- barium scandium iridium oxide Ba3Sc2IrO9 (P-3m1): derived from Berry phases for the Born charges (r2SCAN) largest principal component of the Born dynamical charge on scandium 6.55 e